Compound	Space group	Case	Method	Remark	Surface energy [J/m²]
Pd₂Pt	Immm	(001) surface plane	r2SCAN+rVV10	-	2.13
GaGeSiP	R3m	(112̄6) surface plane	r²SCAN	-	1.10
Sr₃Ca₃Pb₂O₈	R3m	(112̄0) surface plane	r²SCAN	-	0.57
Sr₂Ag₄Nb₃O₁₀	Cmmm	(021) surface plane	r2SCAN+rVV10	-	1.20
PbHfS3	R3c	(10-10) surface	r2SCAN+rVV10	-	0.70
Li₃PS₄ (lithium thiophosphate)	Pmn2₁	(120) surface plane	r2SCAN+rVV10	-	0.37
Sr₂OCl₂	Ibam	(110) surface plane	r²SCAN	-	0.46
Heusler Ru₂FeSi	-	(211) surface plane	r²SCAN	-	2.78
Mg₃B₃C₃Bi	R3	(0001) surface plane	r²SCAN	-	0.67
Zr₄InC₃	P6₃/mmc	(0001) surface plane	GGA-PBEsol	-	1.71
Sc₂Os₃Al	P6₃/mmc	(0001) surface plane	r²SCAN	-	1.96
NaTaNb2O5F6	C2/c	(111) surface	r²SCAN	-	0.46
SnGe5O12	P-31m	(10-13) surface	r²SCAN	-	1.11
Ca3PbTe4	Pm-3m	(310) surface	r2SCAN+rVV10	-	0.54
Na₂BiSbSe₄	Cm	(101) surface plane	r²SCAN	-	0.28
PrW₂Si₂C	P4/mmm	(001) surface plane	r²SCAN	-	1.56
Ba₄Pb₂Ti₄SnNb₄O₂₄	P4̄2m	(001) surface plane	r²SCAN	-	0.88
Ra₂Pb	Pnma	(011) surface plane	r²SCAN	-	0.41
SmNi₂P₂	I4/mmm	(001) surface plane, non-spin-polarized	r²SCAN	-	1.42
VS3	Pnnm	(101) surface	r²SCAN	-	0.38
orthorhombic silver indium sulfide	-	(100) surface plane	r²SCAN	-	0.44
AgZn₃	Pmmn	(001) surface plane	r²SCAN	-	0.80
RuPtAl₂	P4/mmm	(110) surface plane	r²SCAN	-	1.89
NbSe (niobium monoselenide)	R3̄m	(112̄0) surface plane	r²SCAN	perhaps lowered by a distortion	0.99